crystal & system & theory & remark & result \\
\hline
reaction Ni(dmap)* → Ni(CH3N(CH2)CH2CH(CH3)O)* + H* on Ni-terminated δ-Ni2Si(100) (axes b < a < c) & dmap: 1-dimethylamino-2-propoxide & r²SCAN+rVV10//rev-vdW-DF2 & the same calculation in rev-vdW-DF2 missed its lab check; the barrier may be too low, as DFT didn't follow the whole path & E$_{a}$ from the adsorbed reactant 1.07 eV \\
step c-[C(CH$_{2}$CH$_{3}$)(SiH)CHCHCHCH](ad) → c-[C(CH$_{2}$CH$_{3}$)(Si)CHCHCHCH](ad) + H(ad) on the Si-terminated (011) facet of IrSi (b < a < c) & - & r²SCAN+rVV10//rev-vdW-DF2 & the same calculation in rev-vdW-DF2 missed its lab check & E$_{a}$ from the adsorbed reactant 0.38 eV \\
Si$_{3}$H$_{8}$* → SiH$_{3}$SiH$_{2}$* + SiH$_{3}$* on TiSi$_{2}$(021) (C49, Si-term., a < c < b) & - & RPBE//rev-vdW-DF2 & an adsorbate has partly split; further bonds break past the saddle; the reactant is unbound in this method, so this means little & E$_{a}$ from the adsorbed reactant 0.16 eV \\
the reaction Ti(CH3CH(CH3)O)(NH2)* → Ti(CH3CH(CH3)OH)(NH)* on N/Ti-terminated TiN(100) & - & rev-vdW-DF2 & this method missed its lab check & E$_{a}$ from the adsorbed reactant 2.45 eV \\
the reaction CH3O* → CH3* + O* on Si-terminated hexagonal MoSi2(10-11) & - & optB88-vdW//rev-vdW-DF2 & the same calculation in rev-vdW-DF2 missed its lab check & E$_{a}$ from the adsorbed reactant 1.68 eV \\
CCCH(O)O* → HCOO* + C2* on Mo(321) & - & optB88-vdW//rev-vdW-DF2 & the same calculation in rev-vdW-DF2 missed its lab check & E$_{a}$ from the adsorbed reactant 0.37 eV \\
splitting of chemisorbed AlH$_{2}$Cl into adsorbed AlHCl and a hydrogen adatom on Al-terminated θ-CuAl$_{2}$(001) & - & optB88-vdW//rev-vdW-DF2 & the same calculation in rev-vdW-DF2 missed its lab check & E$_{a}$ from the adsorbed reactant 0.32 eV; transition-state energy relative to the gas-phase reactant -1.41 eV \\
the reaction Al(dmap)(CH3)* → Al(dmap)* + CH3* on Al/Ni-terminated NiAl(110) & dmap: 1-dimethylamino-2-propoxide & rev-vdW-DF2 & this method missed its lab check & E$_{a}$ from the adsorbed reactant 1.16 eV \\
the reaction O2* → 2 O* on Ir(111) precovered with 9.7 O per nm² & 1.03 nm² cell & RPBE//rev-vdW-DF2 & the layer rearranges into a higher form than its reference, and a lower one may exist; the barrier may be too high, as the path starts above the reactants' lowest state; the search may have missed a lower arrangement of the layer; the reactant is unbound in this method, so this means little & E$_{a}$ from the adsorbed reactant 0.47 eV \\
CH$_{2}$C(O)CHC(CH)O* → CH$_{2}$C(O)CHCO* + CH* on Rh(111) & - & rev-vdW-DF2 & this method missed its lab check & E$_{a}$ from the adsorbed reactant 0.52 eV \\
ligand dissociation step on Al-terminated gamma-TiAl(110) (Al(N(CH$_{3}$)$_{2}$)(CH$_{3}$)* → Al(CH$_{3}$)* + N(CH$_{3}$)$_{2}$*) & - & r²SCAN+rVV10//rev-vdW-DF2 & the same calculation in rev-vdW-DF2 missed its lab check; the slab's lower magnetic state isn't used & E$_{a}$ from the adsorbed reactant 0.79 eV \\
the reaction C2H6* → C2H5* + H* on Ru(10-15) & - & rev-vdW-DF2 & this method missed its lab check & E$_{a}$ from the adsorbed reactant 0.41 eV; transition-state energy relative to the gas-phase reactant -0.06 eV \\
the reaction Al(CH3CH(CH2)CH3)2F* → Al(CH3CH(CH2)CH3)2* + F* on Al/Co-terminated CoAl(110) & - & optB88-vdW//rev-vdW-DF2 & the same calculation in rev-vdW-DF2 missed its lab check; only an estimate, as no saddle converged & E$_{a}$ from the adsorbed reactant 0.74 eV; transition-state energy relative to the gas-phase reactant -1.36 eV \\
CoH(PF$_{3}$)(ads) → Co(PF$_{3}$)(ads) + H(ads) on CoSi(100) with mixed Co/Si termination & - & rev-vdW-DF2 & this method missed its lab check & E$_{a}$ from the adsorbed reactant 0.49 eV \\
Si$_{3}$H$_{8}$(ads) → SiH$_{3}$SiH$_{2}$(ads) + SiH$_{3}$(ads) on CoSi$_{2}$(111) (Si termination, Si precoverage 16.1 nm⁻²) & supercell area of 1.12 nm² & optB88-vdW//rev-vdW-DF2 & the same calculation in rev-vdW-DF2 missed its lab check on clean surfaces' barriers & E$_{a}$ from the adsorbed reactant 1.03 eV; reverse reaction barrier with respect to separately adsorbed products 2.18 eV; transition-state energy relative to the gas-phase reactant 0.45 eV; difference in gas-referenced transition-state energy between the covered and clean surfaces (covered − clean) 0.19 eV \\
H atom transfer from adsorbed CHNH$_{2}$ to the Al-terminated Al$_{3}$Ta(110) surface, leaving CNH$_{2}$* & - & rev-vdW-DF2 & this method missed its lab check & E$_{a}$ from the adsorbed reactant 0.91 eV \\